WS2 (dopant: Nb, doping density: 10^20.7/cm³, growth: 1050 °C at anion share 0.8) by VASP (PBEsol with hybrid band edges) (remark: an upper limit) => compensating charge density (log10 of the value in cm⁻³) 12
Cu2O (dopant: N, doping density: 10^18/cm³, growth: 750 °C at anion share 0.8) by our DFT code (r2SCAN) => compensating charge density (log10 of the value in cm⁻³) 15.15